Computed values

[WO2F4]²⁻ dissolved in water (octahedral, S = 0) was studied in ωB97M-V/SMD//B3LYP-D4 with no outer waters, where its lowest W–F WBI equals 0.41, its max Wiberg BO for W–F bonds equals 0.57 and its WBI(W–O_oxo) equals 1.58.
the aqueous cleavage of the B-O bond of B(OH)2-OSi(OH)3 (a cluster model of borosilicate glass) by water (helped by ethylenediamine) (associative pathway, 3 additional explicit waters, etchant concentration 1 mol/L) was studied in r²SCAN-D4/SMD//B3LYP-D4 (remark: this method missed its lab check; the change with temperature is unreliable), where its lg(k/s⁻¹) per bond from Eyring theory at 80 °C and c(etchant) = 1 mol/L equals 6.6.
The (Ge(Si) + N(i)) complex in diamond cubic Si in Fd-3m (charge -1, C1 symmetry, local vibrational mode: the 2nd highest of 2) was studied in RPBE at r²SCAN's lattice, where its harmonic frequency calculated in the 64-atom host supercell with one k-point equals 664 cm⁻¹.
Within DFT-r2SCAN, O in an interstitial site of the (112) symmetric tilt grain boundary about [1-10] in C11b WSi2 (energetically preferred interstitial position, 0.82 nm² of boundary area per solute atom) (remark: not checked against measurements) is found to have a ΔE for moving the solute from an interstitial site in bulk WSi2 to the segregation site (negative = downhill) of -2.02 eV.
Within B2GP-PLYP-D3(BJ)//ωB97X-D3(BJ), the gas-phase dissociative electron attachment e⁻ + Al(OMe) → Al⁻ + OCH3 (remark: not checked against measurements) is found to have an Eth (thermochemical, 0 K) of 4.75 eV.
Within transition-state theory on optB88-vdW//r²SCAN+rVV10 (no better than guessing on published processes), the initial uptake of tricarbonyl(trimethylenemethane)ruthenium after the inhibitor 3-hexyne (100 Pa; a full layer wherever it stays) on bare Mo(110) versus amorphous SiO2 with 4.1 OH per nm² (precursor at 10 Pa) (remark: r2SCAN+rVV10 missed its lab check on sticking probabilities; first steps on ideal surfaces, not a film's selectivity; one patch of a glass that a learned potential made; the limits are for a further step that takes 1 s or no time; the reference surface relaxed to a lower form; the slab has a lower form; this approach missed its lab check on selectivity; uptake on Mo(110) is rough) is found to have a lower limit of log_10[R_uptake(Mo(110))/R_uptake(SiO2)] at 250 °C of -13.7, a lower limit of log_10[R_uptake(Mo(110))/R_uptake(SiO2)] at 350 °C of -11.7, a maximum log10 ratio of uptake rates, Mo(110) over SiO2, at 250 °C (upper bound) of -11.5 and a maximum log10 ratio of uptake rates, Mo(110) over SiO2, at 350 °C (upper bound) of -7.8.
layered hexagonal (held flat) AlN with La on 4.17% of the cation sites (stress-free, one quasi-random Al46La2N48 cell) was studied in r²SCAN+rVV10, where its cell volume normalised by the number of cation sites equals 20.34 Å3 and its c/a ratio equals 1.276.
Ni2Si in Pnma (Ni-rich by 0.2 at.%) was studied in RPBE + dilute-defect thermodynamics (remark: the same calculation in r2SCAN missed its lab check on diffusion in compounds; a lower path may exist), where its Ea,eff for V_Si-mediated diffusion along [001] at 300 °C (formation + migration) equals 2.50 eV, its Ea = E_f + Em for diffusion along [001] mediated by Ni antisite-vacancy pairs at 300 °C, effective value equals 2.46 eV and its Q_eff for c-axis diffusion via divacancies at 300 °C, E_f + Em equals 2.23 eV.